Computed values

* (010) monoclinic BeHg4Te5 surface in Cm, 8.9 Å slab: DFT (PBEsol) surface energy γ 0.2 J/m2
* (001) D0a MoNi3 surface, 4.4 Å slab: DFT (PBEsol) surface energy γ 2.4 J/m2
* (100) tetragonal Pt2CuGa surface in I4/mmm, 9.9 Å slab: DFT (LDA) (remark: doubtful: it includes the strain energy of another functional's geometry) surface energy γ 2.2 J/m2
* Ca6AuAg in I4/mmm, (100) surface, 5.2 Å film: DFT (r2SCAN) surface energy γ 0.5 J/m2
* SiGe2N4 in P21/m, (010) surface, 6.0 Å film: optB86b-vdW (remark: doubtful: it includes the strain energy of another functional's geometry) surface energy γ 2.4 J/m2
* (11-20) hexagonal CaY3 surface in P-6m2, 5.4 Å slab: HISS (remark: doubtful: it includes the strain energy of another functional's geometry) surface energy γ 0.9 J/m2
* (311) Cu3Au-type TaIr3 surface, 7.0 Å slab: hybrid DFT (HSE06) (remark: doubtful: it includes the strain energy of another functional's geometry) surface energy γ 3.8 J/m2
* (100) tetragonal BaPtPdIn2 surface in P4/nmm, 9.5 Å slab: DFT (PBEsol) (remark: doubtful: the cells may differ in a second way, such as a distortion that only some of them made, so their differences needn't come from the stated change) surface energy γ 0.8 J/m2